crystal  space group  theory  result
NaAlSe2  I-42d  r²SCAN  E<sub>b</sub> (hydrogenic acceptor) 243.66 meV; hydrogenic acceptor radius 4.1 angstrom; hydrogenic donor binding energy 69.51 meV; hydrogenic donor radius 14.0 angstrom; effective static dielectric constant seen by a point charge 7.5
Ga2S3  Imm2  r²SCAN  E<sub>b</sub> (hydrogenic acceptor) 336.6 meV; hydrogenic acceptor radius 2.5 angstrom; hydrogenic donor binding energy 51.5 meV; hydrogenic donor radius 15.8 angstrom; effective static dielectric constant seen by a point charge 8.9
In<sub>2</sub>Y<sub>3</sub>KSe<sub>6</sub>  C2/m  r²SCAN  E<sub>b</sub> (hydrogenic acceptor) 9.8 meV; hydrogenic acceptor radius 27.1 angstrom; effective static dielectric constant seen by a point charge 27.4
3R-molybdenum diselenide  -  r2SCAN+rVV10  E<sub>b</sub> (hydrogenic acceptor) 82.9 meV; hydrogenic acceptor radius 7.0 angstrom; hydrogenic donor binding energy 55.4 meV; hydrogenic donor radius 10.4 angstrom; effective static dielectric constant seen by a point charge 12.5
In<sub>2</sub>La<sub>3</sub>CsSe<sub>6</sub>  P-1  r²SCAN  E<sub>b</sub> (hydrogenic acceptor) 106.0 meV; hydrogenic acceptor radius 5.4 angstrom; effective static dielectric constant seen by a point charge 13.4
Sn<sub>2</sub>NaCsO<sub>3</sub>  R32  r²SCAN  E<sub>b</sub> (hydrogenic acceptor) 104.2 meV; hydrogenic acceptor radius 8.6 angstrom; effective static dielectric constant seen by a point charge 8.3
CuY<sub>2</sub>LiSe<sub>4</sub>  R3m  r²SCAN  E<sub>b</sub> (hydrogenic acceptor) 110.2 meV; hydrogenic acceptor radius 4.1 angstrom; hydrogenic donor binding energy 57.7 meV; hydrogenic donor radius 7.7 angstrom; effective static dielectric constant seen by a point charge 16.0
Cd4Se3S5  R3  r²SCAN  E<sub>b</sub> (hydrogenic acceptor) 50.2 meV; hydrogenic acceptor radius 10.2 angstrom; hydrogenic donor binding energy 43.2 meV; hydrogenic donor radius 11.8 angstrom; effective static dielectric constant seen by a point charge 14.3
Pb3SiO5  P21  r²SCAN  E<sub>b</sub> (hydrogenic acceptor) 97.7 meV; hydrogenic acceptor radius 4.2 angstrom; hydrogenic donor binding energy 39.4 meV; hydrogenic donor radius 9.7 angstrom; effective static dielectric constant seen by a point charge 18.8
Pb<sub>4</sub>SF<sub>6</sub>  R-3m  r2SCAN+rVV10  E<sub>b</sub> (hydrogenic acceptor) 55.7 meV; hydrogenic acceptor radius 4.0 angstrom; hydrogenic donor binding energy 12.8 meV; hydrogenic donor radius 14.4 angstrom; effective static dielectric constant seen by a point charge 36.3
Sn<sub>2</sub>TlCsO<sub>3</sub>  P2<sub>1</sub>3  r²SCAN  E<sub>b</sub> (hydrogenic acceptor) 107.1 meV; hydrogenic acceptor radius 6.9 angstrom; effective static dielectric constant seen by a point charge 10.4
Na<sub>2</sub>Ge<sub>2</sub>O<sub>3</sub>  I2<sub>1</sub>3  r²SCAN  E<sub>b</sub> (hydrogenic acceptor) 25.2 meV; hydrogenic acceptor radius 23.7 angstrom; hydrogenic donor binding energy 75.7 meV; hydrogenic donor radius 7.8 angstrom; effective static dielectric constant seen by a point charge 12.0
Bi<sub>3</sub>Li<sub>4</sub>SbSe<sub>8</sub>  P3m1  r2SCAN+rVV10  E<sub>b</sub> (hydrogenic acceptor) 11.2 meV; hydrogenic acceptor radius 19.1 angstrom; hydrogenic donor binding energy 4.6 meV; hydrogenic donor radius 47.2 angstrom; effective static dielectric constant seen by a point charge 35.4
ZnCd<sub>15</sub>Se<sub>16</sub>S<sub>16</sub>  P1  r²SCAN  E<sub>b</sub> (hydrogenic acceptor) 46.6 meV; hydrogenic acceptor radius 10.2 angstrom; hydrogenic donor binding energy 39.1 meV; hydrogenic donor radius 12.5 angstrom; effective static dielectric constant seen by a point charge 14.8
K3TlLa4Se8  R-3m  r2SCAN+rVV10  E<sub>b</sub> (hydrogenic acceptor) 42.2 meV; hydrogenic acceptor radius 12.5 angstrom; hydrogenic donor binding energy 83.0 meV; hydrogenic donor radius 6.7 angstrom; effective static dielectric constant seen by a point charge 13.9
In<sub>2</sub>SeS  P3m1  r2SCAN+rVV10  E<sub>b</sub> (hydrogenic acceptor) 113.6 meV; hydrogenic acceptor radius 7.0 angstrom; hydrogenic donor binding energy 35.1 meV; hydrogenic donor radius 22.2 angstrom; effective static dielectric constant seen by a point charge 9.3
cubic Sn<sub>2</sub>K<sub>2</sub>O<sub>3</sub>  -  r²SCAN  E<sub>b</sub> (hydrogenic acceptor) 51.5 meV; hydrogenic acceptor radius 15.8 angstrom; hydrogenic donor binding energy 240.1 meV; hydrogenic donor radius 3.4 angstrom; effective static dielectric constant seen by a point charge 8.9
Sb2SeS2  C2/m  r2SCAN+rVV10  E<sub>b</sub> (hydrogenic acceptor) 15.0 meV; hydrogenic acceptor radius 16.2 angstrom; hydrogenic donor binding energy 9.6 meV; hydrogenic donor radius 25.0 angstrom; effective static dielectric constant seen by a point charge 31.0
GaYS<sub>2</sub>  R-3m  r²SCAN  E<sub>b</sub> (hydrogenic acceptor) 2.8 meV; hydrogenic acceptor radius 61.4 angstrom; hydrogenic donor binding energy 9.9 meV; hydrogenic donor radius 16.6 angstrom; effective static dielectric constant seen by a point charge 41.9
Tl2CdGeS4  I-42m  r²SCAN  E<sub>b</sub> (hydrogenic acceptor) 42.4 meV; hydrogenic acceptor radius 7.1 angstrom; hydrogenic donor binding energy 16.9 meV; hydrogenic donor radius 18.0 angstrom; effective static dielectric constant seen by a point charge 24.6